When an O atom (bonded to 1 In and 3 Zn; 2.70 Å from the defect) at an O vacancy holding one H (charge +1; as H on metal; the missing O was bonded to 2 In, 1 Ga and 1 Zn; nearest metals Ga at 1.8 Å, In at 2.2 Å, In at 2.3 Å, Zn at 2.4 Å and In at 3.6 Å) in amorphous InGaZnO4 quenched at 270 K/ps is calculated with HSE06 on r²SCAN geometries (remark: such values missed their lab check; a learned potential made the glass), the C_Q (e²qQ/h) of ¹⁷O is 3.14 MHz.